Simulation summary

According to G₀W₀@r²SCAN, TiV2O4 in Fd-3m (start: r²SCAN) has an Eg (G0W0/r2SCAN) of 1.38 eV, a smallest direct QP gap between same-spin bands from single-shot GW on r2SCAN of 1.44 eV, a splitting between majority- and minority-spin conduction band minima in r²SCAN-based G0W0 of 0.00 eV and a valence band edge spin splitting (G0W0 on r2SCAN) of 0.00 eV.
According to G₀W₀@r²SCAN, Ba3Mn2O8 in R-3m (start: r²SCAN) has an Eg (G0W0/r2SCAN) of 3.53 eV, a smallest direct QP gap between same-spin bands from single-shot GW on r2SCAN of 3.57 eV, a splitting between majority- and minority-spin conduction band minima in r²SCAN-based G0W0 of 0.00 eV and a valence band edge spin splitting (G0W0 on r2SCAN) of 0.00 eV.
In the lab, Fe2O3 (R-3c) shows a band gap of 2.1 eV (α, corundum type). According to G₀W₀@r²SCAN, α-diiron trioxide (start: r²SCAN) has an Eg (G0W0/r2SCAN) of 2.30 eV, a smallest direct QP gap between same-spin bands from single-shot GW on r2SCAN of 2.31 eV, a splitting between majority- and minority-spin conduction band minima in r²SCAN-based G0W0 of 0.00 eV and a valence band edge spin splitting (G0W0 on r2SCAN) of 0.00 eV.